Simulation summary

| Formula | Space group | Functional | Relative energy vs. I-42d ordering [meV per atom] |
|---|---|---|---|
| AgInSe2 | Amm2 | PBEsol | 71.03 |